compound, system, theory, remark, result
amorphous In-Ga-Zn-O (In:Ga:Zn = 4:1:1), "In atom (bonded to 4 O; 3.21 Å from the defect) at an O vacancy holding one H (charge -1; as H on metal; the missing O was bonded to 1 In and 2 Ga; nearest metals Ga at 1.6 Å, In at 1.7 Å, Ga at 2.1 Å, In at 3.5 Å and In at 3.6 Å)", HSE06 on r²SCAN geometries, "such values missed their lab check, which had only other elements; a learned potential made the glass; it may ionize in a larger cell; metals trap two of the electrons, and in HSE06 such forms are almost never as stable as charge +1; the sign means little, as η is near 1", ¹¹⁵In C_Q -128 MHz
amorphous In-Ga oxide (In:Ga = 3:1), "In atom (bonded to 6 O; 2.72 Å from the defect) at an O vacancy (charge +2; the missing O was bonded to 3 In and 1 Ga; nearest metals In at 2.1 Å, Ga at 2.4 Å, In at 2.5 Å, In at 2.7 Å and Ga at 3.3 Å)", LAK on r²SCAN geometries, "such values missed their lab check, which had only other elements; a learned potential made the glass", ¹¹⁵In C_Q -160 MHz
amorphous In-Zn oxide (In:Zn = 2:1), "In atom (bonded to 4 O; 2.80 Å from the defect) at interstitial H (charge +1; as a hydroxyl; nearest metals Zn at 2.4 Å, In at 2.6 Å, In at 2.8 Å, In at 2.8 Å and In at 3.4 Å)", r²SCAN, "such values missed their lab check, which had only other elements; a learned potential made the glass; includes a lasting rearrangement of the glass", ¹¹⁵In C_Q -291 MHz; electric-field-gradient (EFG) asymmetry η 0.81
"indium gallium oxide (amorphous, 2 In per 1 Ga)", "In atom (bonded to 6 O at 2.12 to 2.65 Å), quenched structure 8, no defects", LAK on r²SCAN geometries, "such values missed their lab check, which had only other elements; a learned potential made the glass", ¹¹⁵In C_Q -248 MHz
amorphous In-Ga-Zn oxide (In:Ga:Zn = 2:1:3), "In atom (bonded to 5 O at 2.10 to 2.54 Å), defect-free, quenched sample 4", r²SCAN with semicore states, "such values missed their lab check, which had only other elements; a learned potential made the glass", ¹¹⁵In C_Q -90 MHz
amorphous In2O3, "In atom (bonded to 5 O; 3.11 Å from the defect) at interstitial H (charge -1; as a hydroxyl; nearest metals In at 2.3 Å, In at 2.7 Å, In at 2.7 Å, In at 2.8 Å and In at 3.1 Å)", HSE06 on r²SCAN geometries, "such values missed their lab check, which had only other elements; a learned potential made the glass; it may ionize in a larger cell; metals trap two of the electrons, and in HSE06 such forms are almost never as stable as charge +1; includes a lasting rearrangement of the glass", ¹¹⁵In C_Q 116 MHz
"indium zinc oxide (amorphous, 1 In per 2 Zn)", "In atom (bonded to 6 O at 2.12 to 2.26 Å), quenched structure 7, no defects", r²SCAN with semicore states, "such values missed their lab check, which had only other elements; a learned potential made the glass", ¹¹⁵In C_Q -183 MHz
amorphous In-Ga-Zn-O (In:Ga:Zn = 2:3:1), "In atom (neighbours O at 2.09, 2.14, 2.16, 2.21 and 2.47 Å; H at 1.96 Å; nearest metal Zn at 2.97 Å; 1.96 Å from the defect) at interstitial H (charge -1; as H on metal; nearest metals In at 2.0 Å, In at 2.0 Å, Ga at 2.6 Å, Zn at 3.2 Å and In at 3.3 Å)", r²SCAN, "such values missed their lab check, which had only other elements; a learned potential made the glass; usually not the lowest form at this charge", ¹¹⁵In C_Q 207 MHz; electric-field-gradient (EFG) asymmetry η 0.43
"indium zinc oxide (amorphous, 1 In per 1 Zn)", "In atom (bonded to 6 O; to 5 O without the defect; 2.68 Å from the defect) (the higher in coupling of 2 such) at interstitial H (charge -1; as a hydroxyl; nearest metals Zn at 2.6 Å, Zn at 2.6 Å, In at 2.7 Å, In at 2.7 Å and Zn at 3.0 Å)", r²SCAN, "such values missed their lab check, which had only other elements; a learned potential made the glass; it may ionize in a larger cell; metals trap two of the electrons, and in HSE06 such forms are almost never as stable as charge +1; includes a lasting rearrangement of the glass", ¹¹⁵In C_Q 288 MHz; electric-field-gradient (EFG) asymmetry η 0.63
amorphous In-Ga-Zn-O (In:Ga:Zn = 3:1:1), "In atom (neighbours O at 2.02, 2.08, 2.14 and 2.27 Å; nearest metal In at 3.11 Å; 3.53 Å from the defect) at an O vacancy (charge +2; the missing O was bonded to 2 In and 2 Zn; nearest metals In at 2.0 Å, In at 2.2 Å, Zn at 2.6 Å, Zn at 2.9 Å and Zn at 3.1 Å)", LAK on r²SCAN geometries, "such values missed their lab check, which had only other elements; a learned potential made the glass; includes a lasting rearrangement of the glass; the sign means little, as η is near 1", ¹¹⁵In C_Q -340 MHz; electric-field-gradient (EFG) asymmetry η 0.97
amorphous In-Ga-Zn oxide (In:Ga:Zn = 10:1:1), "In atom (bonded to 6 O at 2.06 to 2.49 Å), defect-free, quenched sample 7", r²SCAN with semicore states, "such values missed their lab check, which had only other elements; a learned potential made the glass", ¹¹⁵In C_Q -188 MHz
amorphous InGaZnO4 of low density (4.75 g/cm³), "In atom (neighbours O at 2.07, 2.10, 2.17, 2.17 and 2.41 Å; nearest metal Zn at 3.06 Å; 2.32 Å from the defect) at an O vacancy (charge +2; the missing O was bonded to 2 In and 1 Ga; nearest metals Ga at 2.1 Å, In at 2.3 Å, In at 3.2 Å, In at 3.2 Å and Zn at 4.0 Å)", LAK on r²SCAN geometries, "such values missed their lab check, which had only other elements; a learned potential made the glass; includes a lasting rearrangement of the glass", ¹¹⁵In C_Q 254 MHz; electric-field-gradient (EFG) asymmetry η 0.43
amorphous In-Ga-Zn oxide (In:Ga:Zn = 3:2:1), "In atom (bonded to 6 O; 3.92 Å from the defect) at interstitial H (charge -1; as H on metal; nearest metals Zn at 1.8 Å, In at 1.8 Å, In at 2.7 Å, Zn at 3.3 Å and Zn at 3.3 Å)", r²SCAN, "such values missed their lab check, which had only other elements; a learned potential made the glass; usually not the lowest form at this charge", ¹¹⁵In C_Q -317 MHz; electric-field-gradient (EFG) asymmetry η 0.73
"indium gallium oxide (amorphous, 1 In per 5 Ga)", "In atom (with a share of the trapped electrons; neighbours O at 2.18, 2.19, 2.19, 2.21 and 2.53 Å; nearest metal In at 2.86 Å; 3.7 Å from the defect) at interstitial H (charge -1; as a hydroxyl; nearest metals Ga at 2.5 Å, Ga at 2.6 Å, Ga at 2.8 Å, Ga at 3.0 Å and Ga at 3.2 Å)", HSE06 on r²SCAN geometries, "such values missed their lab check, which had only other elements; a learned potential made the glass; metals trap two of the electrons, and in HSE06 such forms are almost never as stable as charge +1; includes a lasting rearrangement of the glass", ¹¹⁵In C_Q 194 MHz; electric-field-gradient (EFG) asymmetry η 0.55
amorphous In-Ga-Zn-O (In:Ga:Zn = 3:1:2), "In atom (bonded to 6 O; 3.60 Å from the defect) at interstitial H (charge -1; as H on metal; nearest metals Zn at 1.7 Å, In at 1.8 Å, In at 2.8 Å, In at 2.8 Å and Ga at 3.4 Å)", r²SCAN, "such values missed their lab check, which had only other elements; a learned potential made the glass; usually not the lowest form at this charge; the sign means little, as η is near 1", ¹¹⁵In C_Q -191 MHz; electric-field-gradient (EFG) asymmetry η 0.95
"indium zinc oxide (amorphous, 5 In per 1 Zn)", "In atom (bonded to 5 O; 2.86 Å from the defect) at an O vacancy holding two H (charge +2; as one H on metal and a hydroxyl; the missing O was bonded to 3 In; nearest metals In at 1.9 Å, In at 2.2 Å, In at 2.7 Å, In at 3.1 Å and In at 3.3 Å)", r²SCAN, "such values missed their lab check, which had only other elements; a learned potential made the glass", ¹¹⁵In C_Q -109 MHz; electric-field-gradient (EFG) asymmetry η 0.79